First-principles data

ilmenite-type lithium tantalate, gap: G0W0 by the Bethe-Salpeter equation (on r2SCAN's bands) => S1 exciton binding energy (BSE) 1.167 eV, splitting between the lowest singlet and the lowest bright exciton 19 meV, energy of the first non-dark singlet exciton relative to the lowest singlet 19 meV, total oscillator strength f_tot of the first bright exciton 0.27 per nm³, lowest bright exciton oscillator strength for optimally polarised light 0.8 per nm³, exciton singlet–triplet splitting 301.0 meV
orthorhombic cerium(IV) silicate (#63) by the Bethe-Salpeter equation (on r2SCAN's bands) => S1 exciton binding energy (BSE) 0.608 eV, splitting between the lowest singlet and the lowest bright exciton 136 meV, total oscillator strength f_tot of the first bright exciton 0.39 per nm³, lowest bright exciton oscillator strength for optimally polarised light 1.2 per nm³, exciton singlet–triplet splitting 3.2 meV
GaNbOCl5 (P-1) by the Bethe-Salpeter equation (on r2SCAN's bands) => S1 exciton binding energy (BSE) 2.022 eV, exciton singlet–triplet splitting 515.2 meV
hexagonal B2K3O12Ta3 (#189) by the Bethe-Salpeter equation (on r2SCAN's bands) => S1 exciton binding energy (BSE) 0.448 eV, energy of the first non-dark singlet exciton relative to the lowest singlet 0.000 meV, exciton singlet–triplet splitting 7.3 meV